Ga2GeSe5 in Cmcm was studied in hybrid DFT (HSE06), where its calculated band gap equals 0.0 eV.